Computed values

1. Cd2SSe [P3m1], +1.5% biaxial strain in the (11-20) plane: MACE-MPA-0 (machine-learned potential) lowest ω_opt(Γ) (< 0 if imaginary) 38.43 cm-1
2. orthorhombic MgCr3O6 [Cmmm]: r²SCAN maximum site-projected spin moment 2.820 μ_B
3. B2 CoHf [Pm-3m]: vdW-DF (remark: not the ground state; doubtful: the cell isn't fully relaxed) theoretical bandgap energy 0.00 eV
4. hexagonal gallium nitride (GaN) [P-6m2]: GW (G0W0 from PBE) theoretical bandgap energy 2.25 eV; vs expt.: GaN (adamantine): band gap 3.4 eV (300 K)